1. a-InGaZnO4 at a low density of 4.75 g/cm³, In atom (bonded to 6 O; 3.96 Å from the defect) at an O vacancy (charge 0; the missing O was bonded to 1 In, 1 Ga and 2 Zn; nearest metals Zn at 2.1 Å, Ga at 2.2 Å, In at 2.3 Å, Zn at 2.4 Å and Zn at 3.0 Å): HSE06 on r²SCAN geometries (remark: such values missed their lab check, which had only other elements; a learned potential made the glass) quadrupole coupling constant C_Q of ¹¹⁵In 166 MHz